{"compound": "quartz (SiO2)", "space_group": "P3221", "system": "Mg–C defect pair (MgSi–CO), charge 0, spin 1, about C1 symmetry, nucleus: Si with 3 O at 1.62 Å and 1 C at 1.84 Å, 1.84 Å from the atom with the most spin", "method": "DFT-HSE06", "remark": "the ground state is unsure; the isotropic part lacks core polarization", "A_iso(²⁹Si) [MHz]": -19.0, "anisotropic HF interaction constant b for ²⁹Si (defined by A∥ = a + 2b) [MHz]": -3.49}
{"compound": "clean C54-TiSi2(001) slab", "system": "surface Si atom (bonded to 2 Si and 4 Ti, and to Ta of the adsorbate; 0.1 Å below the adsorbate-free surface's top heavy atom) beside reacted Ta(NMe2)5 (split into C8H24N4Ta (on Si and Ti) and C2H6N (on Ti)), at a coverage of 0.64/nm²", "method": "r²SCAN+rVV10", "remark": "the thin slab distorts; the surface is metastable, as it has a lower form; other products may be lower", "lower end of the Si–Si bond-length range [Å]": 2.43, "length of the longest silicon–silicon bond [Å]": 2.60, "d_min(Si–Ti) [Å]": 2.55, "longest Si–Ti bond [Å]": 2.77, "Si–Ta bond length to the adsorbate [Å]": 2.62}
{"compound": "diamond cubic Si", "space_group": "Fd-3m", "system": "W interstitial (W_{i}), charge +1, spin 1/2, about C3v symmetry, nucleus: Si with 4 Si at 2.35 to 2.36 Å, 4.53 Å from the atom with the most spin, mean of 3 alike", "method": "DFT-HSE06", "remark": "sensitive to the k-mesh; the isotropic part lacks core polarization", "A_iso(²⁹Si) [MHz]": -8.43, "anisotropic HF interaction constant b for ²⁹Si (defined by A∥ = a + 2b) [MHz]": -0.44}
{"compound": "gas-phase dissociative electron attachment e⁻ + SiMe(NH2) → SiMe + NH2⁻", "method": "r²SCAN-D4//ωB97X-D3(BJ)", "remark": "not checked against measurements", "thermochemical threshold Eth(0 K) [eV]": 3.79}
{"compound": "3-hexyne adsorbed on Co(0001), with a full layer of H in fcc hollows", "system": "1.19 intact molecules per nm²", "method": "vdW-DF2", "remark": "at best metastable, as a reacted form is lower in r2SCAN+rVV10", "minimum C-Co distance between adsorbate C and surface Co [Å]": 2.00}
{"compound": "Cu2O(100) with 5.6 bridging OH per nm² (a model of copper's native oxide)", "system": "reaction O-H* + TiCl4 → O-TiCl3* + HCl, 1.43 nm² cell, gas at 10 Pa", "method": "transition-state theory on HSE06-D3(BJ)//r²SCAN+rVV10", "remark": "r2SCAN+rVV10 missed its lab check on sticking probabilities; other bonds change too; with estimated vibrations", "log10 kr (reverse reaction, kr in s⁻¹) at 250 °C": 3.3}
{"compound": "gas-phase dissociative ionization e⁻ + TiEtCl → TiEt + Cl⁺ + 2 e⁻", "method": "CCSD(T)//ωB97X-D3(BJ)", "remark": "not checked against measurements", "thermochemical threshold Eth(0 K) [eV]": 18.07}
{"compound": "an O vacancy near the interface of Hf0.5Zr0.5O2/SiO2 on Si(001)", "system": "2.8 Å into the amorphous Hf0.5Zr0.5O2 from interface 3, the second interface of SiO2 with Hf0.5Zr0.5O2, at a site bonded to 1 Hf + 3 Zr, Fermi level at the VBM of Si, against O2 molecules", "method": "DFT-r2SCAN", "remark": "one site in one model; not checked against measurements", "defect formation energy in charge state +1 [eV]": 6.20, "defect formation energy in charge state 0 [eV]": 6.29}